According to ωB97M-V//ωB97X-D3(BJ), gaseous In(PH3) (name: (phosphine)indium) has a In 5p share of the orbital emptied by vertical ionization of 82 %, a H 1s share of the orbital emptied by vertical ionization of 5 %, a share of the orbital emptied by vertical ionization that lies outside the free atoms' occupied shells of 10 % and a root-mean-square radius of the orbital emptied by vertical ionization of 2.2 Å.